Simulation summary

Calculations on a film with its surfaces parallel to the (11-20) planes of Y3C (approximately 7 Å thick) with HSE yield a calculated band gap E_g of 0.0 eV.

Calculations on Mg5Zr3Ta (Imm2) with HSEsol yield a calculated band gap E_g of 0.0 eV.

With BEEF-vdW, we obtain for the Sc4RuCu2Ga (10-10) surface (R-3m) (film 6.6 angstroms in thickness) a calculated band gap E_g of 0.0 eV.

Calculations on the Rh3Cu (11-20) surface (P-6m2) (film 5.3 angstroms in thickness) with HSE12 yield a calculated band gap E_g of 0.0 eV.

With GGA-PBEsol, we obtain for MnCoSn4 (I422) a calculated band gap E_g of 0.0 eV.

With HSE, we obtain for the ScZn2Ga2 (100) surface (I4/mmm) (film 3.9 angstroms in thickness) a calculated band gap E_g of 0.0 eV.

With HSE03, we obtain for Ga4BNP4 (Cm) a calculated band gap E_g of 1.0 eV.

With HSE, we obtain for the BaAg2SiS2Te2 (100) surface (C2) (film 10.7 angstroms in thickness) a calculated band gap E_g of 2.4 eV.